Computed values

## O$_{12}$Ra$_3$Ta$_4$ in Im-3m, cubic
DFT-r2SCAN results
magnetic moment per atom: 0.00 μB/atom

## In$_2$Pd$_2$Tl in P-3m1, trigonal
DFT-r2SCAN results
magnetic moment per atom: 0.00 μB/atom

## Si$_2$Te in Cmcm, orthorhombic
r2SCANh results
magnetic moment per atom: 0.00 μB/atom

## CsCl-type CaHg in Pm-3m, cubic
r2SCAN+rVV10 results
magnetic moment per atom: 0.00 μB/atom